First-principles data

Sr3Li2AuSn3 (space group R32, #155) was studied in r2SCAN+SOC (remark: doubtful: the cell and its end members may not have kept one structure), where its alloy formation enthalpy from the P-6m2 parent compounds SrLiSn and SrAuSn equals 12.65 meV/atom.